Computed values

- reaction Ru(chd)(CO)* → Ru(CO)* + chd* on Ru(0001), chd: 1,3-cyclohexadiene: rev-vdW-DF2 (remark: this method missed its lab check; close to its periodic image, so may depend on the cell's size; DFT didn't follow the whole path) transition-state energy relative to the adsorbed reactant 0.77 eV
- decomposition of SiHCH3* to CH3* + SiH* on the Si-terminated (10-11) facet of hexagonal-phase MoSi2: rev-vdW-DF2 (remark: this method missed its lab check) transition-state energy relative to the adsorbed reactant 1.11 eV
- the reaction SiCl2I* → SiCl2* + I* on Si-terminated NbSi2(10-12): optB88-vdW//rev-vdW-DF2 (remark: the same calculation in rev-vdW-DF2 missed its lab check) transition-state energy relative to the adsorbed reactant 0.08 eV
- reaction step Ta(CH3O)(NH)(ad) → Ta(CH3OH)N(ad) over ε-TaN(10-11) with nitrogen termination: rev-vdW-DF2 (remark: this method missed its lab check) transition-state energy relative to the adsorbed reactant 1.94 eV
- elementary step CH2NH* → CH2* + NH* on the Mo/N termination of β-Mo2N(001): optB88-vdW//rev-vdW-DF2 (remark: the same calculation in rev-vdW-DF2 missed its lab check) transition-state energy relative to the adsorbed reactant 1.55 eV, ETS − E(gas-phase reactant) -0.90 eV
- Al(CH3)Cl* dissociation into AlCl* and CH3* on Cu(111): r²SCAN+rVV10//rev-vdW-DF2 (remark: the same calculation in rev-vdW-DF2 missed its lab check) transition-state energy relative to the adsorbed reactant 0.77 eV
- CH3CH2C(O)CCCHCHCH(ads) → CH3CH2C(O)CCCHCHC(ads) + H(ads) on the Mo(321) surface: optB88-vdW//rev-vdW-DF2 (remark: the same calculation in rev-vdW-DF2 missed its lab check) transition-state energy relative to the adsorbed reactant 0.63 eV
- dissociation of adsorbed SiFI into adsorbed SiF and I on the Co/Si-terminated CoSi(100) surface: RPBE//rev-vdW-DF2 transition-state energy relative to the adsorbed reactant 0.24 eV
- reaction Ti(CH3CH(CH3)O)3(CH3C(CH3)O)* → Ti(CH3CH(CH3)O)3* + CH3C(CH3)O* on Al-terminated γ-TiAl(110): optB88-vdW//rev-vdW-DF2 (remark: the same calculation in rev-vdW-DF2 missed its lab check; the barrier may be too low, as DFT didn't follow the whole path) transition-state energy relative to the adsorbed reactant 1.09 eV
- the reaction CH3C(O)CHC(CH2)O* → CH2C(O)CHC(CH2)O* + H* on Pt(111): rev-vdW-DF2 (remark: this method missed its lab check) transition-state energy relative to the adsorbed reactant 0.82 eV
- reaction NiCp(NO)* → Ni(Cp)* + NO* on Ni-terminated δ-Ni2Si(100) (axes b < a < c): RPBE//rev-vdW-DF2 transition-state energy relative to the adsorbed reactant 0.44 eV, ETS − E(gas-phase reactant) -0.90 eV
- the reaction C2H5* → CH3CH* + H* on Ir(211): optB88-vdW//rev-vdW-DF2 (remark: the same calculation in rev-vdW-DF2 missed its lab check) transition-state energy relative to the adsorbed reactant 0.13 eV
- reaction Ni(acac)2* → Ni(acac)* + acac* on Ni/Si-terminated NiSi(111), acac: acetylacetonate: r²SCAN+rVV10//rev-vdW-DF2 (remark: the same calculation in rev-vdW-DF2 missed its lab check; an adsorbed state has a lower form, perhaps behind a barrier; DFT didn't follow the whole path; the top lies below the separated reactants or products) transition-state energy relative to the adsorbed reactant -0.23 eV
- chlorine transfer from adsorbed SiBrCl to the Si-terminated HfSi(210) surface (b < c < a setting) to form adsorbed SiBr: RPBE//rev-vdW-DF2 transition-state energy relative to the adsorbed reactant 0.11 eV
- dissociation of adsorbed H2O into adsorbed OH and H on the Co/Si-terminated CoSi2(110) surface: rev-vdW-DF2 (remark: this method missed its lab check) transition-state energy relative to the adsorbed reactant 0.57 eV, ETS − E(gas-phase reactant) 0.06 eV
- elementary step CH3NH* + * → CH2NH* + H* on Mo3Si(110) with Si termination: r²SCAN+rVV10//rev-vdW-DF2 (remark: the same calculation in rev-vdW-DF2 missed its lab check) transition-state energy relative to the adsorbed reactant 1.12 eV